Simulation summary

amorphous SiO2 with 4.1 OH per nm², reaction O-H* + Hf(NEtMe)4 → O-Hf(NEtMe)3* + HNEtMe (with further changes of bonds; Hf(NEtMe)4 = tetrakis(ethylmethylamido)hafnium), 1.45 nm² cell / rev-vdW-DF2//r2SCAN+rVV10 (remark: not checked against measurements; one patch of a glass that a learned potential made; other bonds change too; the slab has a lower form) / reaction energy with the products still adsorbed, referenced to the separated reactants: -3.26 eV / ΔE$_{r}$ for non-interacting reactants going to non-interacting products: -2.00 eV / E$_{des}$ of the gaseous product: 1.27 eV
low-density a-InGaZnO$_{4}$ model with ρ = 5.53 g·cm⁻³, O atom (bonded to 1 In and 2 Ga at 1.84 to 2.23 Å), defect-free, quenched sample 4 / r2SCAN with semicore states (remark: such values missed their lab check; a learned potential made the glass; the sign means little, as η is near 1) / ¹⁷O quadrupolar coupling constant C_Q: 5.16 MHz